First-principles data

TASK gives the (010) monoclinic Mg3SSe2 surface (Cc) (18.6 Å slab) an ionisation energy of 6.48 eV.